Crystal, Case, Method, Remark, Quadrupole coupling C_Q of ⁶⁷Zn [MHz]
In-Zn-O in the amorphous phase (In:Zn at. ratio 1:5), "Zn atom (bonded to 4 O; 3.72 Å from the defect) at an O vacancy (charge 0; the missing O was bonded to 1 In and 3 Zn; nearest metals Zn at 1.7 Å, In at 1.8 Å, Zn at 2.1 Å, Zn at 2.2 Å and Zn at 3.2 Å)", HSE06 on r²SCAN geometries, such values missed their lab check; a learned potential made the glass; includes a lasting rearrangement of the glass, 21.1